Computed values

We ran DD-PBE0 on HSE06 geometries on the carbon–lithium complex (C_O–Liᵢ) in low quartz (SiO₂) (charge 0, spin 1/2, about C1 symmetry, nucleus: Si with 3 O at 1.61 to 1.62 Å and 1 C at 1.83 Å, 1.83 Å from the atom with the most spin) (remark: the isotropic part lacks core polarization) and found that its Si-29 contact hyperfine constant is 48.8 MHz and its axial component b of the ²⁹Si hyperfine tensor (A∥ = a + 2b) is -1.31 MHz. When RuCp2 adsorbed on Ru(10-15) precovered with 1.8 (Cp) per nm² (in-plane cell area 1.69 nm²) is calculated with rev-vdW-DF2 (remark: this method missed its lab check on clean surfaces; an adsorbate's ring lies on the surface, and has nearly left its metal), the adsorption energy ΔE_ads (exothermic negative) is -2.59 eV. We ran r2SCAN on an excess helium atom in a-W₂N (averaged over the simulated samples) (remark: not checked against measurements; a cell of the glass isn't fully settled; a learned potential made the glass) and found that its zero-point correction to the solution energy at the most stable site (from He gas) is 0.08 eV. We ran r2SCAN on O interstitial in amorphous In₂O₃ (site whose q = 0 relaxed structure is a peroxide, In–O distances 2.21 and 2.42 Å to one O and 2.25, 2.32 and 2.56 Å to its partner) (remark: a learned potential made the glass; not checked against measurements, and a related check on crystals missed; a single hole may be bound too weakly; one site in one model) and found that its (0/-) CTL below the CBM is 0.74 eV, its (-/2-) CTL below the CBM is 0.73 eV, its (0/-) CTL above the VBM is 0.18 eV and its (-/2-) CTL above the VBM is 0.19 eV. When an F atom (bonded to In of the surface; F-surface In 2.09 Å) of reacted ClF3 (split into ClF2O (with O from the slab, on In) and F (on In)) on amorphous InGaZnO4 with 6.9 OH per nm² (coverage 0.86 per nm²) is calculated with r²SCAN ΔSCF on r²SCAN+rVV10 geometries (remark: not checked against measurements; one small patch, and a learned potential made the glass; the surface is metastable, as it has a lower form; other products may be lower), the F 1s CLS relative to gas-phase ClF₃ (F bonded to Cl, averaged over 3 atoms) is -5.39 eV, the F 1s CLS, initial-state component, relative to F bonded to Cl in ClF₃(g), 3-atom mean is -4.15 eV and the screening contribution to the F 1s CLS with respect to F bonded to Cl in ClF₃(g), averaged over 3 such reference atoms is -1.24 eV. When the aqueous reaction H2O2 + In(OH)2(OInCl2(H2O))(H2O) → InCl2(OOH)(H2O) + In(OH)3(H2O) (undissociated molecules at 1 mol/L in pure water, no explicit solvent) is calculated with ωB97M-V/C-PCM//B3LYP-D4 (remark: checked against only a few measurements), the ΔG at 25 °C is 55.5 kJ/mol. When a 6-atom Mg cluster on monolayer MoSe2 (unreacted with the surface) is calculated with PBEsol (remark: the same calculation in r2SCAN+rVV10 missed its lab check; a larger cell may hold a lower, longer shape; rests on an intact structure that is metastable against reacting with the surface), the heaped or upright form energy, taken relative to the flat-lying form is 0.18 eV. We ran binary-encounter-Bethe (BEB) theory on G0W0 levels//ωB97X-D3(BJ) on gaseous Si(allyl)H3 (name: (allyl)silane) (remark: not checked against measurements) and found that its σ_ion (total, electron impact, 10 eV) is 0.0563 Å², its σ_ion (total, electron impact, 12 eV) is 0.371 Å², its σ_ion (total, electron impact, 15 eV) is 1.80 Å², its σ_ion (total, electron impact, 20 eV) is 4.78 Å², its σ_ion (total, electron impact, 30 eV) is 9.02 Å² and its σ_ion (total, electron impact, 50 eV) is 12.1 Å².